Relaxed structures from a DFT study of Co(EtCp)2 adsorbed on hydroxylated α-Al2O3(0001), with 15.3 bridging OH per nm²

They can include metastable forms and reference structures, such as a clean host or a free molecule. Learned potentials proposed many of the starting structures, and made any amorphous part.

A slab (Al49C14CoH39O84, net moment 1 μB), relaxed in r2SCAN+rVV10 with the first 35 atoms held:
187
Lattice="12.5758 0 0 -6.2879 10.891 0 0 0 31" pbc="T T F"
Al 0.001 0 5
Al 8.085 1.556 5
Al 3.594 3.112 5
Al -0.897 4.668 5
Al 7.187 6.224 5
Al 2.696 7.78 5
Al -1.796 9.335 5
O 11.002 0.59 5.137
O 1.299 1.069 5.137
O 3.871 1.453 5.137
O 6.511 2.146 5.137
O 9.383 2.625 5.137
O -0.621 3.009 5.137
O 2.019 3.702 5.137
O 4.892 4.181 5.137
O 7.464 4.565 5.137
O -2.472 5.258 5.137
O 0.401 5.737 5.137
O 2.972 6.121 5.137
O 5.612 6.814 5.137
O -4.091 7.293 5.137
O -1.519 7.677 5.137
O 1.121 8.369 5.137
O 3.994 8.848 5.137
O 6.565 9.233 5.137
O -3.37 9.925 5.137
O -0.498 10.404 5.137
O 2.074 10.789 5.137
Al 5.391 1.038 6.002
Al 0.899 2.594 6.002
Al 8.984 4.149 6.002
Al 4.492 5.705 6.002
Al 0.001 7.261 6.002
Al -4.49 8.817 6.002
Al 3.594 10.373 6.002
Al 2.696 0.519 6.281
Al 10.78 2.075 6.281
Al 6.289 3.631 6.281
Al 1.797 5.187 6.281
Al -2.694 6.742 6.281
Al 5.39 8.299 6.281
Al 0.898 9.855 6.28
O 4.275 0.066 7.281
O 6.789 0.56 7.278
O 9.598 0.933 7.279
O -0.216 1.621 7.282
O 2.297 2.115 7.279
O 5.106 2.489 7.279
O 7.869 3.177 7.282
O 10.382 3.67 7.279
O 0.615 4.044 7.28
O 3.377 4.732 7.282
O 5.89 5.226 7.278
O 8.7 5.6 7.279
O -1.114 6.288 7.282
O 1.399 6.781 7.277
O 4.208 7.156 7.277
O 6.97 7.845 7.28
O -3.092 8.338 7.278
O -0.284 8.712 7.278
O 2.478 9.401 7.279
O 4.992 9.895 7.277
O -4.774 10.268 7.279
Al 7.188 6.222 8.148
Al 2.695 7.778 8.146
Al 8.086 1.555 8.152
Al 3.595 3.11 8.153
Al -0.897 4.665 8.153
Al -1.795 9.335 8.151
Al -6.286 10.889 8.152
Al 5.388 1.04 8.612
Al 0.896 2.593 8.613
Al 8.981 4.149 8.613
Al 4.49 5.705 8.611
Al -0.004 7.26 8.61
Al -4.493 8.818 8.611
Al 3.591 10.375 8.61
O 8.359 0.123 9.46
O 11.185 0.476 9.473
O 1.114 0.964 9.467
O 3.869 1.677 9.465
O 6.694 2.035 9.469
O 9.198 2.521 9.469
O -0.622 3.232 9.467
O 2.203 3.59 9.471
O 4.705 4.076 9.468
O 7.46 4.788 9.463
O -2.287 5.144 9.47
O 0.214 5.632 9.468
O 2.971 6.343 9.463
O 5.793 6.702 9.467
O 8.302 7.186 9.462
O -1.52 7.9 9.466
O 1.301 8.253 9.463
O 3.808 8.743 9.458
O 6.563 9.456 9.461
O -3.186 9.812 9.468
O -0.685 10.3 9.465
Al 2.699 0.519 10.388
Al 10.781 2.072 10.392
Al 6.29 3.63 10.394
Al 1.797 5.186 10.386
Al -2.692 6.74 10.388
Al 5.387 8.298 10.387
Al 0.896 9.853 10.382
Al 12.559 0.019 10.724
Al 8.062 1.577 10.724
Al 3.572 3.132 10.726
Al -0.919 4.686 10.725
Al 7.168 6.24 10.714
Al 2.674 7.797 10.711
Al -1.818 9.355 10.723
O 6.939 0.443 11.613
O 9.603 1.099 11.576
O -0.418 1.541 11.628
O 2.447 2.001 11.612
O 5.113 2.658 11.571
O 7.66 3.098 11.629
O -2.042 3.553 11.616
O 0.624 4.216 11.573
O 3.178 4.66 11.63
O 6.033 5.122 11.603
H 3.936 5.27 11.63
O 8.706 5.765 11.565
O -1.32 6.208 11.631
O 1.559 6.668 11.622
O 4.207 7.346 11.583
O 6.78 7.774 11.602
O -2.942 8.222 11.614
H 7.532 8.392 11.606
O -0.278 8.881 11.577
O 2.273 9.329 11.59
O 5.152 9.779 11.618
H 3.015 9.956 11.591
O -4.761 10.432 11.562
O -2.217 10.876 11.629
H 4.825 0.599 11.652
H 0.336 2.155 11.653
H 8.408 3.717 11.656
H -0.569 6.825 11.659
H 7.333 0.164 12.444
H 2.834 1.711 12.441
H -1.65 3.268 12.445
H 1.998 6.36 12.42
H -2.538 7.932 12.436
H 5.542 9.468 12.441
H 9.748 1.376 12.482
H 5.293 2.896 12.481
H 0.779 4.493 12.476
H 6.375 4.868 12.463
H 8.874 6 12.477
H 4.294 7.645 12.493
H -0.13 9.184 12.473
H -4.588 10.652 12.477
H 6.058 7.162 13.53
H 3.646 10.043 13.582
H 1.796 8.141 13.857
H -4.714 8.6 13.906
H 3.962 5.539 14.006
H 11.534 0.801 14.103
C 5.649 6.909 14.499
C 3.289 9.643 14.518
H 6.718 9.818 14.463
C 2.321 8.624 14.668
H 10.21 1.708 14.845
C 4.542 6.064 14.754
C -4.995 9.216 14.762
C 11.175 1.23 15.041
H -4.165 9.891 14.98
H -0.693 2.01 15.332
Co 4.07 7.93 15.53
C 6.08 7.436 15.756
C 3.763 9.991 15.821
C 7.238 8.357 15.974
C 11.037 0.185 16.145
C 2.123 8.398 16.078
C 4.358 5.971 16.18
H -4.463 7.752 16.246
H 5.733 10.651 16.366
H 1.438 7.685 16.511
H 3.595 5.395 16.681
C 5.32 6.794 16.795
H 7.039 8.988 16.847
C 2.983 9.262 16.782
H 10.713 0.672 17.071
H 5.427 6.977 17.854
H 3.095 9.325 17.854

A slab (Al49C14CoH39O84, net moment 1 μB), relaxed in r2SCAN+rVV10 with the first 35 atoms held:
187
Lattice="12.5758 0 0 -6.2879 10.891 0 0 0 31" pbc="T T F"
Al 0.001 0 5
Al 8.085 1.556 5
Al 3.594 3.112 5
Al -0.897 4.668 5
Al 7.187 6.224 5
Al 2.696 7.78 5
Al -1.796 9.335 5
O 11.002 0.59 5.137
O 1.299 1.069 5.137
O 3.871 1.453 5.137
O 6.511 2.146 5.137
O 9.383 2.625 5.137
O -0.621 3.009 5.137
O 2.019 3.702 5.137
O 4.892 4.181 5.137
O 7.464 4.565 5.137
O -2.472 5.258 5.137
O 0.401 5.737 5.137
O 2.972 6.121 5.137
O 5.612 6.814 5.137
O -4.091 7.293 5.137
O -1.519 7.677 5.137
O 1.121 8.369 5.137
O 3.994 8.848 5.137
O 6.565 9.233 5.137
O -3.37 9.925 5.137
O -0.498 10.404 5.137
O 2.074 10.789 5.137
Al 5.391 1.038 6.002
Al 0.899 2.594 6.002
Al 8.984 4.149 6.002
Al 4.492 5.705 6.002
Al 0.001 7.261 6.002
Al -4.49 8.817 6.002
Al 3.594 10.373 6.002
Al 2.696 0.519 6.281
Al 10.78 2.075 6.281
Al 6.289 3.631 6.28
Al 1.797 5.187 6.281
Al -2.694 6.742 6.282
Al 5.391 8.299 6.281
Al 0.899 9.854 6.281
O 4.275 0.065 7.28
O 6.788 0.559 7.278
O 9.598 0.933 7.279
O -0.216 1.621 7.282
O 2.297 2.115 7.277
O 5.106 2.489 7.277
O 7.868 3.177 7.281
O 10.382 3.671 7.279
O 0.614 4.045 7.279
O 3.376 4.733 7.279
O 5.891 5.227 7.278
O 8.7 5.6 7.28
O -1.115 6.289 7.281
O 1.398 6.783 7.278
O 4.208 7.157 7.279
O 6.97 7.845 7.282
O -3.092 8.338 7.279
O -0.284 8.712 7.279
O 2.479 9.401 7.279
O 4.993 9.895 7.279
O -4.774 10.268 7.28
Al 8.086 1.555 8.149
Al 3.595 3.11 8.145
Al -0.898 4.667 8.153
Al 7.188 6.221 8.153
Al 2.696 7.779 8.15
Al -1.795 9.334 8.152
Al -6.286 10.889 8.152
Al 5.388 1.037 8.61
Al 0.894 2.594 8.611
Al 8.98 4.15 8.613
Al 4.489 5.707 8.61
Al -0.003 7.263 8.612
Al -4.493 8.816 8.613
Al 3.591 10.374 8.612
O 8.359 0.121 9.461
O 11.187 0.478 9.47
O 1.113 0.966 9.468
O 3.867 1.676 9.459
O 6.691 2.035 9.468
O 9.198 2.519 9.466
O -0.623 3.232 9.466
O 2.201 3.59 9.465
O 4.706 4.077 9.461
O 7.461 4.787 9.466
O -2.289 5.144 9.471
O 0.212 5.632 9.467
O 2.969 6.346 9.459
O 5.797 6.7 9.47
O 8.299 7.187 9.469
O -1.522 7.899 9.465
O 1.304 8.258 9.467
O 3.808 8.745 9.464
O 6.565 9.456 9.466
O -3.187 9.812 9.47
O -0.685 10.298 9.466
Al 2.695 0.519 10.385
Al 10.782 2.072 10.39
Al 6.285 3.629 10.39
Al 1.795 5.189 10.383
Al -2.693 6.74 10.39
Al 5.391 8.297 10.388
Al 0.9 9.852 10.39
Al 12.555 0.02 10.725
Al 8.066 1.571 10.716
Al 3.569 3.132 10.708
Al -0.92 4.686 10.727
Al 7.165 6.243 10.726
Al 2.673 7.802 10.721
Al -1.817 9.354 10.723
O 6.931 0.448 11.596
H 4.827 0.61 11.619
O 9.604 1.097 11.566
O -0.421 1.541 11.632
O 2.458 2.002 11.619
O 5.101 2.668 11.573
O 7.669 3.097 11.62
O -2.044 3.554 11.616
H 8.424 3.712 11.632
O 0.625 4.211 11.569
O 3.177 4.665 11.608
O 6.047 5.106 11.619
H 3.925 5.287 11.617
O 8.707 5.766 11.571
O -1.32 6.209 11.63
O 1.546 6.669 11.606
O 4.216 7.322 11.559
O 6.763 7.764 11.632
O -2.941 8.224 11.615
O -0.276 8.88 11.57
O 2.269 9.32 11.627
O 5.142 9.778 11.611
O -4.765 10.438 11.571
O -2.213 10.883 11.622
H 0.331 2.157 11.655
H -0.565 6.822 11.65
H 7.517 8.378 11.656
H 3.018 9.939 11.658
H 2.9 1.714 12.424
H -1.648 3.265 12.442
H 6.462 4.798 12.43
H 1.927 6.388 12.441
H -2.543 7.932 12.438
H 5.53 9.49 12.44
H 7.269 0.194 12.459
H 9.766 1.333 12.479
H 5.182 2.927 12.494
H 0.792 4.45 12.481
H 8.869 6.012 12.481
H 4.38 7.562 12.471
H -0.084 9.112 12.478
H -4.601 10.71 12.474
H 6.709 2.276 13.539
H 3.244 4.026 13.712
H 5.041 0.177 13.849
H 4.898 5.8 13.871
H 8.28 3.937 14.074
H 3.419 6.59 14.409
H 2.128 1.691 14.458
C 6.384 1.848 14.476
C 5.527 0.726 14.645
H 6.876 4.871 14.595
C 3.211 3.632 14.72
C 4.446 6.35 14.699
H 4.994 7.287 14.819
C 7.826 4.445 14.927
C 2.638 2.386 15.111
H 8.479 5.27 15.22
Co 4.626 2.297 15.628
C 6.713 2.33 15.774
C 3.784 4.212 15.882
C 4.458 5.547 15.992
C 5.445 0.425 16.051
C 7.609 3.486 16.092
H 5.486 5.42 16.344
H 8.58 3.088 16.414
C 2.73 2.26 16.538
H -1.413 10.512 16.493
C 6.173 1.409 16.742
H 3.951 6.12 16.778
C 3.46 3.365 17.006
H 7.213 4.024 16.959
H 2.372 1.429 17.125
H 6.268 1.503 17.814
H 3.749 3.555 18.029
